DFT results

rVV10 predicts that AlMn (space group P4/mmm) (P = 10 GPa) has a lowest q = 0 optical phonon frequency ν_opt (minus sign if imaginary) of 363.0 cm-1.

SevenNet-0 (machine-learned potential) predicts that AlIn₂Hf (space group I4̄m2) has a lowest q = 0 optical phonon frequency ν_opt (minus sign if imaginary) of 60.57 cm-1.

MACE-MPA-0 (machine-learned potential) predicts that ordered YOCl₀.₅Br₀.₅ (space group P4mm) (remark: doubtful: it relaxed to a cell whose proportions differ from the given one's by over 8%) has a lowest q = 0 optical phonon frequency ν_opt (minus sign if imaginary) of 45.59 cm-1.

DFT (r2SCAN) predicts that quaternary Heusler MnCoNiSn (space group F-43m) has a lowest q = 0 optical phonon frequency ν_opt (minus sign if imaginary) of 194.7 cm-1.